When a neutral Mo monovacancy (V_{Mo}) (site 1 of 2) in Mo4AlGeC2 in P-6m2 (32-atom simulation cell) is calculated with LAK, the N(E) within ~0.4 eV of E_F is 0.500 states/eV per atom. When the (010) surface of intermetallic Pd5Au2Zn2 in C2/m (t_film = 7.9 Å) is calculated with r2SCAN meta-GGA, the average nearest-neighbour interatomic distance is 2.624 Å, the film thickness measured between the outermost atomic centers is 6.042 Å and the minimum interatomic distance is 2.573 Å.